First-principles data

r2SCAN+rVV10 gives HfS2 (P-3m1) with P on 2.08% of the S sites (6.2×10²⁰ cm⁻³) (bulk layered crystal, periodic array of neutral dopants, at the undoped r2SCAN+rVV10 lattice, site symmetry 3m) (remark: not checked against measurements) a ⟨d_NN⟩ around P of 2.573 Å, a deviation of the phosphorus position from the ideal site of 0.05 Å, a net magnetic moment per dopant of 1 μ_B and an average bond length of the replaced host atom before doping of 2.539 Å.